{"compound": "BiSbSe2Cl2", "space_group": "P21/m", "method": "PBE+D3(BJ)", "ρ [g/cm^3]": 5.715, "average nearest-neighbour interatomic distance [Å]": 2.778, "a-axis lattice constant [Å]": 7.321, "cell length b [Å]": 3.979, "lattice parameter c [Å]": 11.16, "conventional unit cell angle β [deg]": 90.18}
{"compound": "CoPtPdAg", "space_group": "Pmmm", "method": "LDA (VWN)", "density of states within about 0.2 eV of the Fermi energy [states/eV per atom]": 1.550, "Fermi velocity averaged over the Fermi surface [10⁵ m/s]": 2.354, "DOS spin polarization near E_F [%]": -73.73, "maximum site-projected spin moment [μ_B]": 2.018}
{"compound": "Ru2P", "space_group": "Pnma, orthorhombic", "system": "(001) biaxial strain, ε_∥ = +1%, ε_⊥ = 0", "method": "GGA-PBEsol", "average nearest-neighbour interatomic distance [Å]": 2.276, "minimum first-shell distance around Ru [Å]": 2.266, "d_max from Ru to its first coordination shell [Å]": 2.513}
{"compound": "ZnHgSTe", "space_group": "P4/mmm, tetragonal", "method": "MACE-MPA-0 (machine-learned potential)", "E_f [eV/atom]": -0.04}
{"compound": "WMo3S8", "space_group": "P-6m2, hexagonal", "system": "(0001) biaxial strain, ε_∥ = +2%, ε_⊥ = 0", "method": "r2SCAN+rVV10", "calculated E_g [eV]": 0.71}
{"compound": "LiC", "space_group": "Immm, orthorhombic", "system": "+2.4% (001) biaxial strain", "method": "CHGNet 0.3.0+D3(BJ) (machine-learned potential)", "strain energy per atom [meV atom⁻¹]": 4.071, "mean biaxial stress (tension positive) [GPa]": 2.206}
{"compound": "BaFeO3", "space_group": "Pm-3m, cubic", "system": "+1.5% shear, axes [001] and [110]", "method": "HSE06 hybrid DFT", "calculated E_g [eV]": 0.00}
{"compound": "Ba2VNbO6", "space_group": "P4/mmm, tetragonal", "method": "GGA-PBEsol", "E_f [eV/atom]": -2.91}
{"compound": "V2S5", "space_group": "Pmmn, orthorhombic", "method": "GGA-PBE", "E − E(I4/mmm) [meV atom⁻¹]": -176.4}
{"compound": "HfZr3O8", "space_group": "C2/c, monoclinic", "method": "GGA-PBEsol", "remark": "doubtful: it includes the strain energy of another functional's geometry", "E − E(Amm2 ordering) [meV atom⁻¹]": 0.043}
{"compound": "HfWSi4", "space_group": "Cmmm, orthorhombic", "method": "r2SCAN meta-GGA", "ρ [g/cm^3]": 9.004, "average nearest-neighbour interatomic distance [Å]": 2.669, "a-axis lattice constant [Å]": 4.644, "cell length b [Å]": 8.158, "lattice parameter c [Å]": 4.622, "average distance from the Hf site to its 10 nearest neighbors [Å]": 2.698}
{"compound": "Na2TaNbO6", "space_group": "R3, rhombohedral", "system": "+1.5% (0001) biaxial strain", "method": "GGA-PBE", "remark": "without LO-TO splitting", "maximum zone-center phonon frequency (no LO-TO splitting) [cm-1]": 753}